{"formula": "intermetallic CaLaCuGa(110)", "sg": "No. 216", "case": "thickness t = 5.1 Å", "xc": "DFT (PBEsol)", "surface energy per unit area [J/m^2]": 0.81}
{"formula": "Mg₂NiSi (magnesium nickel silicide)", "sg": "No. 194", "case": "(101̄0)-oriented surface, thickness t = 3.5 Å", "xc": "v2-sregTM", "work function φ [eV]": 2.80}
{"formula": "Ti₃AlC (titanium aluminum carbide)", "sg": "No. 166", "case": "Bi atom occupying a Ti lattice site, substitution level 1/21", "xc": "DFT-LDA", "electronic DOS in a window of about ±0.4 eV centered on the Fermi energy [states/eV per atom]": 0.790}
{"formula": "intermetallic TiTaWMo", "sg": "No. 216", "case": "Mn atom occupying a Mo lattice site, substitution level 1/8", "xc": "MACE-MPA-0 (machine-learned potential)", "substitutional energy [eV]": -0.20}
{"formula": "MoTiTe4", "sg": "P-6m2", "case": "neutral Te-on-Ti antisite, 24-atom cell, from the pure elements", "xc": "MACE-MPA-0 (machine-learned potential)", "remark": "doubtful: it includes the strain energy of another functional's geometry", "energy of formation [eV]": 3.10}
{"formula": "intermetallic Pt₅Cu₄", "sg": "No. 1", "case": "Zn atom occupying a Cu lattice site (site 1 of 4), substitution level 1/16", "xc": "HSE03", "electronic DOS in a window of about ±0.4 eV centered on the Fermi energy [states/eV per atom]": 0.557}
{"formula": "Zn₈S₆TeSe", "sg": "No. 6", "xc": "optB88-vdW", "CBM effective mass [m_e]": 0.15}
{"formula": "intermetallic DyTi₂In₄", "sg": "No. 139", "xc": "PBEsol+DMFT", "largest lasting magnetic moment of any d shell in the paramagnetic regime [μ_B]": 0.360, "largest instantaneous d-electron local moment [μ_B]": 1.710, "QP mass enhancement": 1.257}